Calculated properties

* reaction IrCp(CO)2* → Ir(CO)2* + (Cp)* on Ir(111) precovered with 5.6 NH per nm², 1.61 nm² of surface per periodic cell: RPBE//rev-vdW-DF2 (remark: the layer has a lower arrangement that the search missed; the barrier may be too high, as the path starts above the reactants' lowest state; counts from the reactant's rearranged layer; the top may be too high, as its layer is in a higher form than the reactant's; the search may have missed a lower arrangement of the layer; no saddle was found on the path; it binds differently on the clean surface) change in peak energy of the proposed reaction pathway from the clean surface, both referenced to the gas phase 2.95 eV
* the reaction Ni(CH2CHCH2)2* → Ni(CH2CHCH2)* + CH2CHCH2* on Ni/Si-terminated NiSi(111) precovered with 2.6 N(CH3)2 per nm², 1.16 nm² cell: RPBE//rev-vdW-DF2 (remark: the layer rearranges into a higher form than its reference, and a lower one may exist; no saddle was found on the path; it binds differently on the clean surface) change in peak energy of the proposed reaction pathway from the clean surface, both referenced to the gas phase 2.12 eV